DFT results

- MgCd4O5(100) (I-4), 11.8 Å slab: HSE03 electron affinity 5.46 eV
- CuGe2As3 (Cc), germanium-site aluminum (site 1 of 2), 1 in every 12 substituted: HSE06 substitution energy -0.86 eV
- HfTa4C4 (I4/m): PBEsol density of states within about 0.4 eV of the Fermi level 0.384 states/eV per atom
- DyCd (Pm-3m): HSE06 density of states within about 0.2 eV of the Fermi level 3.406 states/eV per atom, spin polarisation near the Fermi level -77.74 %, largest spin moment on one atom 4.915 μB
- LaCN2F(110) (P21/m), 12.6 Å slab: r²SCAN+rVV10 (remark: doubtful: the cell isn't fully relaxed) electron affinity 2.25 eV
- CsRbSr2Cl6 (Cmmm): HSE06 shear modulus (Hill average) 9.78 GPa, Young's modulus (Hill average) 25.38 GPa, Poisson's ratio (Hill average) 0.297, longitudinal speed of sound in a polycrystal 3.446 km/s, transverse speed of sound in a polycrystal 1.852 km/s, elastic Debye temperature 187.7 K
- PdNb2S4Se2 (C2/m), palladium-site gold, 1 in every 5 substituted: optB86b-vdW density of states within about 0.4 eV of the Fermi level 0.197 states/eV per atom
- CoCu5Al4(010) (C2/m), 4.0 Å slab: PBEsol+DMFT theoretical band gap 0.00 eV
- Pd5SnP (P4/mmm), tin-site germanium, 1 in every 4 substituted: LDA (VWN) density of states within about 0.4 eV of the Fermi level 0.413 states/eV per atom
- Bi2Fe4O9 (Pbam), Mg substituting for Bi, 1 in 4: r²SCAN (remark: not the ground state) substitution energy -1.53 eV
- MgSc4Al5 (P4/mmm): HSEsol theoretical band gap 0.00 eV
- CoSb2-type rhodium diphosphide: v2-sregTM onset of strong absorption (10 per μm) 1.330 eV, reflectance at 589 nm 47.80 %, refractive index at 589 nm 5.099, extinction coefficient at 589 nm 1.368, refractive index at 193 nm 1.800, extinction coefficient at 193 nm 2.271
- Pd4Al (P213), (001) surface, 9.9 Å film: PET-MAD-S 1.6 (machine-learned potential) surface energy 1.71 J/m2
- Mg2MnBr6 (P-31m): rVV10 net moment 0.56 μB/atom
- BaZrO3 (barium zirconate) (I4/mcm), oxygen-site germanium (4-fold site), 1 in every 24 substituted: WC net spin moment of the cell 2 μB, largest spin moment on one atom 0.505 μB
- Ni4InSn6(001) (I-42m), 9.4 Å slab: r²SCAN work function 4.47 eV
- Mo2S3Se (Pmc21), neutral Cu interstitial, 24-atom cell, from the pure elements: PET-MAD-S 1.6+D3(BJ) (machine-learned potential) defect formation energy 0.57 eV
- InCu3Au4Sn4(100) (C2/m), 13.2 Å slab: PBEsol surface energy 0.68 J/m2
- Ti4RuPd(101) (P4/mmm), 11.7 Å slab: r²SCAN surface energy 2.38 J/m2
- Ta5WRu4 (P4/mmm): r²SCAN+D3(BJ) density of states within about 0.2 eV of the Fermi level 0.944 states/eV per atom
- Ti3NbGe5Si3 (P2), neutral Si vacancy (next to 5 Ge, 1 Nb, 4 Si and 4 Ti), 36-atom cell: PBEsol density of states within about 0.4 eV of the Fermi level 0.417 states/eV per atom
- Co3Ni3Cu(10-10) (P63/m), 11.3 Å slab: PBEsol surface energy 2.72 J/m2
- Ag3Cu7 (P4mm): HSE06 (remark: doubtful: it includes the strain energy of another functional's geometry) energy of formation 0.06 eV/atom
- RbAgSiF6 (P312), neutral fluorine self-interstitial, 27 atoms/cell: AM05 net spin moment of the cell 0.991 μB, largest spin moment on one atom 0.322 μB